Simulation summary

r2SCAN+rVV10 predicts that antipolar orthorhombic (Pbca) HfO2 with Ba on 3.12% of the cation sites and compensating vacancies on 1.56% of the O sites (clamped to the polar phase's (111) plane at +3% biaxial strain, in its own lowest orientation, one quasi-random Hf31BaO63 cell) has a mean Bader charge of Ba of 1.55 e, a mean Bader charge of Hf of 2.73 e and a mean Bader charge of O of -1.37 e.